Computed values

Within hybrid DFT (HSE06), the (100) surface of Ga3NP2 [I-4m2] (7.3 Å film) is found to have a calculated bandgap energy of 1.4 eV.